Q: What does PET-OMAD-S (machine-learned potential) give for GeSn8C (R3m)?
A: The bulk modulus is 47 GPa.

Q: What does DFT-PBEsol give for UCo2Ni2Sn (Imm2) (+3.6% biaxial strain in the (100) plane)?
A: The strain-induced change in total energy is 26.08 meV per atom and the avg. in-plane stress (+ = tension) is 8.296 GPa.

Q: What does SG4 give for Ir3Al (I4/mcm) (+2% biaxial strain in the (001) plane, other dimensions held)?
A: The average DOS within approximately ±0.2 eV of the Fermi level is 0.842 states/eV per atom, the strain-induced change in total energy is 22.54 meV per atom and the avg. in-plane stress (+ = tension) is 12.31 GPa.

Task: estimate the DFT-r2SCAN result for HfAlGe (Cmcm) (biaxially strained by +1.5% in the (001) plane).
Answer: lattice constant a 3.900 Å, b-axis lattice constant 14.66 Å, length of lattice vector c 3.772 Å, density ρ 8.566 g/cm^3, average nearest-neighbor distance 2.726 Å and distance from hafnium to the closest atom in its first coordination shell 2.732 Å